[HSE] Mo3Se2Te6Ti (P3m1, no. 156), neutral Se-site vacancy (VSe) (next to 3 Ti), 36-atom cell, from the pure elements (remark: doubtful: it includes the strain energy of another functional's geometry): defect formation enthalpy ΔH_f = 1.2 eV
[optPBE-vdW] Ti2Rh9Zn (P4/mmm), neutral Ti-on-Zn antisite, 48-atom cell, from the pure elements (remark: doubtful: it includes the strain energy of another functional's geometry): defect formation enthalpy ΔH_f = -2.1 eV
[HSE] AgF6KRu (P312, no. 149), neutral interstitial K (K_i), 27-atom cell, from the pure elements (remark: doubtful: it includes the strain energy of another functional's geometry): defect formation enthalpy ΔH_f = -2.4 eV
[r2SCAN+SOC] FrRbSb3 (Fmmm, no. 69), neutral Fr-site vacancy (VFr), 30-atom cell, from the pure elements (remark: doubtful: it includes the strain energy of another functional's geometry): defect formation enthalpy ΔH_f = 2.0 eV